Calculated properties

1. AlTiTaO6 [P-31c]: r²SCAN shifted to the HSE06 gap long-wavelength index of refraction 2.22, high-frequency relative permittivity 4.94, refractive index at a wavelength of 589 nm 2.30, Δn(λ → ∞) 0.001, optical anisotropy Δn (589 nm) 0.013, Abbe coefficient 23
2. Sr3AcV2O8 [C2, No. 5]: r²SCAN+U mean Bader effective charge QB of Sr 1.59 e, mean Bader effective charge QB of Ac 2.22 e, mean Bader effective charge QB of V 2.05 e, mean Bader effective charge QB of O -1.39 e
3. SrCaSn2S4 [P2/m, No. 10]: r²SCAN+rVV10 mh* (6° from c*) 0.32 m₀, m* of holes at 6° from the a-axis 0.40 m₀, mh* (∥ b) 0.42 m₀
4. Sr2V3O8 [C2/m, No. 12]: r²SCAN+U electron DOS effective mass 1.8 m₀, effective density of states in the conduction band at 300 K 6.1e+19 per cm³, spacing of the two lowest conduction bands in the spin channel of the CBM 0.33 eV, energy separation to the opposite-spin conduction band minimum 0.68 eV, hole effective mass mp* 8.1 m₀, hole DOS effective mass 9.2 m₀